The reaction N(surface) + 3 HCl(g) → 3 Cl(surface) + NH3(g) on restructured clean β-Si3N4(0001) after N-to-Cl exchange of 1.3 N nm⁻² at 3 Cl per N removed (surface unit cell of 1.50 nm²) was studied in r2SCAN+rVV10 (remark: not checked against measurements; a rebuilt layer, which a real surface needn't reach; its edge-sharing tetrahedra may be unusually reactive), where its average ΔE of reaction over the coverage range from zero to the present coverage equals -7.40 eV and its mean reaction energy between 0.7 nm⁻² and this coverage equals -8.16 eV.
Within harmonic transition-state theory on r2SCAN+rVV10//rev-vdW-DF2, the reaction Al(Me-amd)(CH3)* → Al(Me-amd)* + CH3* on Ni(111) (Me-amd: N,N'-dimethylacetamidinate) (remark: the same calculation in rev-vdW-DF2 missed its lab check on barriers) is found to have a base-10 logarithm of the forward reaction rate constant in s⁻¹ at 200 °C of 10.2, a base-10 logarithm of the forward reaction rate constant in s⁻¹ at 300 °C of 11.1, a base-10 logarithm of the forward reaction rate constant in s⁻¹ at 400 °C of 11.7 and a log10 of the reverse rate coefficient in s⁻¹ per surface site at 300 °C, for unit coverages of the reacting species of 9.0.
Pd on C's site in C (Fd-3m) was studied in r2SCAN with HSE06 band edges (remark: such peaks were too low in GaN), where its photoluminescence peak energy for radiative recombination of a conduction-band electron with the defect in charge state +1 equals 2.51 eV.
Within r2SCAN, molybdenum disilicide (I4/mmm, #139) (C11b crystal, shear plane (110), shear direction [1-11], cell otherwise free to relax) is found to have a normal strain εn across the shear plane at γ = 1.4% of 0.0 %, a normal strain εn across the shear plane at γ = 3.5% of 0.1 %, a normal strain εn across the shear plane at γ = 7% of 0.4 %, a normal strain εn across the shear plane at γ = 10.5% of 0.8 %, a normal strain εn across the shear plane at γ = 14% of 1.4 % and a normal strain εn across the shear plane at γ = 17.5% of 2.1 %.
the gas-phase bond fission of V(O)H3 yielding V(O)H2 + H was studied in PBE0-D3(BJ)//ωB97X-D3(BJ) (remark: not checked against measurements), where its bond strength (BDE, 0 K) equals 1.95 eV.
Ni on Al's site in Ni2Al3 (P-3m1) (the 1a Al site) was studied in r2SCAN + dilute-defect thermodynamics (remark: not checked against measurements), where its E_f,eff (low T, stoichiometric composition) equals 2.82 eV.
Within ωB97M-V//ωB97X-D3(BJ), the gas-phase silylation Ru(C2H5)Cp(CO)2 + SiHCl3 → Ru(SiCl3)Cp(CO)2 + C2H6 (remark: not checked against measurements) is found to have an enthalpy of reaction at 298 K of -166.4 kJ/mol, a Gibbs free energy change for the reaction at 100 °C and 1 bar of -155.8 kJ/mol, a Gibbs free energy change for the reaction at 200 °C and 1 bar of -152.3 kJ/mol, a Gibbs free energy change for the reaction at 300 °C and 1 bar of -148.6 kJ/mol and a Gibbs free energy change for the reaction at 400 °C and 1 bar of -144.8 kJ/mol.
the reaction Ru(CH3)Cp(CO)2(g) + 14 H2O(g) → Ru(s) + 8 CO2(g) + 18 H2(g) was studied in r2SCAN+rVV10//rev-vdW-DF2 (remark: this method missed its lab check, putting depositions too far uphill), where its electronic contribution to the reaction energy equals 6.80 eV, its reaction free energy at 200 °C with each gas at 1 bar equals -1.71 eV, its reaction free energy at 300 °C with each gas at 1 bar equals -2.83 eV and its reaction free energy at 400 °C with each gas at 1 bar equals -4.00 eV.